Formula; System; Functional; Remark; O–Hf bond length of the newly formed bond in the product [Å]
amorphous HfO₂ with 6.7 OH/nm²; "reaction C5H7O2* + H2O → Hacac + OH* at a full inhibitor layer of acetylacetone (enol) (bound by Hacac + OH* → C5H7O2* + H2O; 3.3 per nm²), cell footprint 1.19 nm²"; r2SCAN+rVV10; one patch of a glass that a learned potential made; 2.02